Calculated properties

Formula; Space group; Method; Remark; Formation energy referenced to the I4/mmm phases of Ba₂MgS₂Br₂ and Sr₂MgS₂Br₂ [meV/atom]
Mg₂Sr₃BaS₄Br₄; Amm2, #38; DFT-PBEsol; doubtful: the cell and its end members may not have kept one structure; 1.826